TASK run on Si dangling bond back-bonded to one Ge, one O and one Si near the interface of HfO2/SiO2 on Si0.5Ge0.5(001) pseudomorphically strained to Si, 0.4-Å depth in Si0.5Ge0.5 relative to interface 4, where the lower (001) face of Si0.5Ge0.5 meets SiO2 (remark: one site in one model; shallow levels aren't counted) finished: stable charge state q at E_F = E_V (Si0.5Ge0.5) = 0.00 e, stable charge state at the CBM of Si0.5Ge0.5 = -1 e
TASK run on Si vacancy near the interface of pseudomorphic Si0.5Ge0.5 on Si(001), distance into Si0.5Ge0.5 from interface 1: 4.9 Å, first coordination shell of 2 Ge and 2 Si (remark: one site in one model; shallow levels aren't counted) finished: stable charge state q at E_F = E_V (Si0.5Ge0.5) = 0.00 e, stable charge state at the CBM of Si0.5Ge0.5 = -2 e